Calculated properties

Calculations on initially bare a-HfO2 with 15.1 HCl adsorbed per nm² (1.20 nm² supercell) with r²SCAN+rVV10 (remark: a rebuilt layer, which a real surface needn't reach; from a provisional projection; one patch of a glass that a learned potential made) yield a mean ICOHP of the intact back bonds to Hf before the modification (surface O bonded to 1 H of the added atoms) of -4.85 eV and a mean ICOHP of the intact back bonds to Hf after the modification (surface O bonded to 1 H of the added atoms) of -4.23 eV.